Crystal; Symmetry; Case; Functional; Remark; Result
ordered YAs0.2Sb0.8; #139; -; DFT-r2SCAN; -; "lattice constant a 4.343 Å; lattice constant c 30.65 Å; density 5.781 g/cm³; mean distance to the nearest neighbour 3.014 Å; shortest distance between two atoms 2.911 Å"
BaO4Sn3; #190; Au atom occupying a Sn lattice site, 1 in every 12 substituted; DFT-r2SCAN; -; "lattice constant a 7.784 Å; lattice constant c 6.166 Å; mean distance from the doped site to its 3 nearest neighbours 2.205 Å; change in volume per atom 2.267 %"
LaAuIn5; P4/mmm; Cd substituting for In (12-fold site), 1 in 20; DFT-r2SCAN; -; "lattice constant a 4.848 Å; lattice constant c 7.602 Å; mean distance from the doped site to its 12 nearest neighbours 3.327 Å; change in volume per atom -0.405 %"
GST124; #160; Pt atom occupying a Ge lattice site, 1 in every 4 substituted; r2SCAN+rVV10; -; "lattice constant a 4.180 Å; lattice constant c 42.44 Å; mean distance from the doped site to its 3 nearest neighbours 2.756 Å; change in volume per atom -3.009 %"
InPd12Zr3; #123; Au atom occupying a Pd lattice site (site 3 of 5), 1 in every 24 substituted; DFT-r2SCAN; -; "lattice constant a 4.015 Å; lattice constant c 15.94 Å; mean distance from the doped site to its 12 nearest neighbours 2.830 Å; change in volume per atom 0.505 %"
RaCd2Sb2; P-3m1; Ag substituting for Cd, 1 in 12; DFT-r2SCAN; -; "lattice constant a 4.833 Å; lattice constant c 8.372 Å; mean distance from the doped site to its 4 nearest neighbours 2.914 Å; change in volume per atom -0.569 %"
Al2MnTi; #123; -; DFT-PBEsol; -; "lattice constant a 2.772 Å; lattice constant c 7.403 Å"
Ge2Pt5Si3Ti5; #44; Hf atom occupying a Ti lattice site (site 1 of 3), 1 in every 10 substituted; DFT-r2SCAN; -; "lattice constant a 4.185 Å; lattice constant b 20.92 Å; lattice constant c 5.925 Å; mean distance from the doped site to its 4 nearest neighbours 2.611 Å; change in volume per atom 1.099 %"
BMgNi3; #221; -; DFT-r2SCAN; -; lattice constant a 3.826 Å
BaIrO6Sc; #149; -; DFT-r2SCAN; -; "lattice constant a 5.339 Å; lattice constant c 5.680 Å"
Mn3Co4Al; I4/mmm; Zn substituting for Al, 1 in 4; DFT-PBEsol; -; "lattice constant a 3.962 Å; lattice constant c 11.29 Å; mean distance from the doped site to its 8 nearest neighbours 2.473 Å; change in volume per atom -0.239 %"
AgCu5Zn4; P4/mmm; -; DFT-r2SCAN; doubtful: the k-mesh, or the interpolation on it, may be too coarse; "lattice constant a 2.853 Å; lattice constant c 15.75 Å"